Calculations on the (100) surface of HfCuGe2 (P4/nmm) (7.5 Å film) with r²SCAN+SOC (remark: doubtful: it includes the strain energy of another functional's geometry) yield a surface energy of 1.8 J/m².
With PET-OMat-S (machine-learned potential), we obtain for the (0001) surface of CoNi3Cu2 (P-3m1) (6.1 Å film) a surface energy of 2.1 J/m².
Calculations on monoclinic Pd5Se (010) (C2/m) (10.8 Å film) with HISS (remark: doubtful: it includes the strain energy of another functional's geometry) yield a surface energy of 1.0 J/m².
With r2SCAN, we obtain for β-barium fluorozirconate (110) (15.8 Å film) a surface energy of 0.4 J/m².
Calculations on orthorhombic Cs2AgVS4 (010) (Fddd) (13.9 Å film) with PBEsol yield a surface energy of 0.2 J/m².
Calculations on monoclinic Sc3Ag2Ga4 (001) (C2/m) (14.5 Å film) with HSE06 (remark: doubtful: it includes the strain energy of another functional's geometry) yield a surface energy of 1.1 J/m².
With HSE06, we obtain for the (010) surface of K2HgTe2 (C2/m) (7.0 Å film) a surface energy of 0.1 J/m².
With HSE06, we obtain for the (11-20) surface of ScHf2Zr4 (R-3m) (7.9 Å film) (remark: doubtful: it includes the strain energy of another functional's geometry) a surface energy of 1.7 J/m².
Calculations on monoclinic ThTlTe2Br (001) (P2_1/m) (9.1 Å film) with PBEsol yield a surface energy of 0.1 J/m².
With PBEsol, we obtain for orthorhombic Cs2RbMnO4 (100) (Imm2) (12.5 Å film) a surface energy of 0.3 J/m².
Calculations on tetragonal MgPt5Ag2 (100) (I4/mmm) (5.9 Å film) with PET-MAD-S 1.6 (machine-learned potential) yield a surface energy of 1.7 J/m².
Calculations on a (010) slab of orthorhombic Pu (plutonium) (Fddd) (4.1 Å film) with HSE06 (remark: doubtful: it includes the strain energy of another functional's geometry) yield a surface energy of 1.9 J/m².
Calculations on hexagonal Sc4GaC2Bi (11-20) (P-6m2) (6.7 Å film) with r2SCAN yield a surface energy of 1.3 J/m².
Calculations on orthorhombic SrCuCo2F8 (100) (Cmmm) (10.2 Å film) with MACE-MPA-0 (machine-learned potential) yield a surface energy of 0.4 J/m².
Calculations on tetragonal RaPo3 (100) (P4/mbm) (4.1 Å film) with r2SCAN yield a surface energy of 0.3 J/m².
With PET-OMat-S (machine-learned potential), we obtain for the (010) surface of V3W3Mo2 (Immm) (8.7 Å film) a surface energy of 2.9 J/m².